Calculated properties

crystal & symmetry & theory & remark & result \\
\hline
CaMn₂F₆(101̄1) surface & P3̄1m & r2SCAN & - & ionization potential 5.24 eV \\
Ca₃EuO₄ & P4/mmm & r2SCAN & the magnetic order is undecided & largest atomic moment 6.58 μB; magnetisation 0.71 T; size of the spin polarisation at Fermi level 93 %; lead of parallel spins over the best other order 1 meV per magnetic atom \\
Ge₄SeS₃ & P1̄ & HSE06 & - & theoretical least direct gap 1.69 eV; theoretical band gap with spin-orbit coupling 1.64 eV \\
CuIn3Se5 & Fdd2 & r2SCAN & - & volume 27.3 Å³/atom \\